calcium lutetium sulfide CaLuS2 (R-3m, rhombohedral)
functional: hybrid DFT (HSE06)
computed bandgap energy: 0.0 eV

Heusler MnCo2Sn
functional: OFR2
computed bandgap energy: 0.0 eV

Sn3SSe2Te3 (P3m1, trigonal)
functional: mBEEF
computed bandgap energy: 0.0 eV

yttrium indium selenide Y2In2Se (C2/m, monoclinic)
functional: hybrid DFT (HSE06)
computed bandgap energy: 0.0 eV

Sc3Pd (Immm)
functional: DFT (PBEsol)
computed bandgap energy: 0.0 eV

Ga2Al3PSb4 (R3m, rhombohedral)
functional: DFT-LDA
remark: doubtful: the gap is so narrow that the bands may be crossed or inverted
computed bandgap energy: 0.0 eV

hafnium indium nitride Hf3InN (Pm-3m, cubic)
functional: rVV10
computed bandgap energy: 0.0 eV

Zr-Rh-Ni-Zn compound ZrRhNiZn (F-43m, cubic)
functional: DFT-LDA
computed bandgap energy: 0.0 eV

Fe-Ni compound Fe2Ni3 (I4/mmm, tetragonal)
functional: DFT (r2SCAN)
computed bandgap energy: 0.0 eV

In5AlP4Sb2 (P3m1, trigonal), +1.5% [1-100] uniaxial strain, lateral dimensions fixed
functional: hybrid DFT (HSE06)
computed bandgap energy: 0.0 eV

Ru-Ag compound Ru5Ag3 (Amm2, orthorhombic), in the unit cell of Ru5Rh3
functional: hybrid DFT (HSE06)
computed bandgap energy: 0.0 eV

SrSnO3 (C2/m)
functional: hybrid DFT (HSE06)
computed bandgap energy: 3.9 eV
experiment: SrSnO3 (perovskite, Pnma): optical gap 4.06 eV

BaMgS2O8 (R-3, rhombohedral)
functional: r2SCAN+D3(BJ)
computed bandgap energy: 7.1 eV

YIr2Ga2 (I4/mmm)
functional: DFT (PBEsol)
computed bandgap energy: 0.0 eV

La-Y-Ag compound LaY3Ag2 (P4/mmm, tetragonal)
functional: HSE12s
computed bandgap energy: 0.0 eV

potassium thallium vanadium selenide K2TlVSe4 (I-42m, tetragonal), -2% uniaxial deformation along [001]
functional: PBEsol+DMFT
computed bandgap energy: 1.2 eV